We ran PBEsol + Boltzmann transport with a constant mean free path on Co4SnSb12 [Im-3] (r2SCAN structure) (remark: the same calculation in r2SCAN missed its lab check) and found that its ordinary weak-field Hall coefficient at 295 K (negative if electron-like) is -4.75 ×10⁻¹⁰ m³/C.
We ran r2SCAN (VASP) on interstitial Ni at the coherent twin boundary on (111) in Si [Fd-3m] (charge 0, relative to its lowest site in the bulk) (remark: not checked against measurements) and found that its site energy (0.0 Å from the fault's middle, beside 2 Si) is -0.347 eV, its site energy (1.4 Å from the fault's middle, beside 6 Si) is -0.123 eV, its site energy (3.0 Å from the fault's middle, beside 6 Si) is -0.020 eV, its site energy (6.4 Å from the fault's middle, beside 6 Si) is 0.002 eV, its site energy (9.0 Å from the fault's middle, beside 4 Si) is 0.118 eV and its site energy (9.4 Å from the fault's middle, beside 6 Si) is 0.009 eV.
We ran TASK on tetragonal Cu2Sb (dicopper antimonide) [No. 129] (remark: not checked against measurements) and found that its product ρλ of resistivity and mean free path (constant mean free path, along a) is 10.7 ×10⁻¹⁶ Ω m², its product ρλ of resistivity and mean free path (constant mean free path, along c) is 14.6 ×10⁻¹⁶ Ω m² and its product ρλ of resistivity and mean free path (constant mean free path, averaged over directions) is 11.7 ×10⁻¹⁶ Ω m².
We ran r2SCAN on the 16 non-hydroxyl O atoms (those within 4 Å of the defect) at interstitial H (charge +1; as a hydroxyl; nearest metals Ga at 2.4 Å, Ga at 2.5 Å, In at 2.6 Å, In at 2.9 Å and In at 3.1 Å) in amorphous In-Ga mixed oxide with a molar In-to-Ga ratio of 1:2 (remark: not checked against measurements; a learned potential made the glass; without the cell's charged background, about 0.2 eV higher per unit of positive charge) and found that its mean initial-state O 1s binding-energy shift (relative to the same atoms without the defect) is 0.05 eV.